* GaPdPtSc (F-43m), neutral v$_{Sc}$ center, at the Sc-rich extreme: r2SCAN meta-GGA formation energy 0.71 eV